Calculated properties

Crystal, Symmetry, Theory, Cell volume per atom [A^3/atom]
monoclinic Ba2MgCd2As4, C2/m, r2SCAN+rVV10, 26.8